Computed values

ωB97M-V/SMD//B3LYP-D4 run on aqueous cleavage of the Si-N bond of SiF3-N(SiH3)2 (a cluster model of silicon nitride) by HO2⁻ (keeping its O-O bond), 3 further explicit waters, etchant at 1 mol/L, associative path (remark: this method missed its lab check; no saddle was found, so a constrained structure stands in for it) finished: electronic energy of the first saddle point (Si–O bond formation) measured from the separated reactants = -31.3 kJ/mol
ωB97M-V/SMD//B3LYP-D4 run on Ge-H scission by OH⁻ (aq., Ge(SiH₃)F₂-H cluster for SiGe), 3 further explicit waters, etchant at 1 mol/L, associative path (remark: this method missed its lab check; no saddle was found, so a constrained structure stands in for it) finished: relative electronic energy of TS1 (Ge–O formation and H transfer, separated reactants set to zero) = -27.1 kJ/mol, electronic energy change from the isolated reactants to transition state 2 (Ge-H bond dissociation) = 21.4 kJ/mol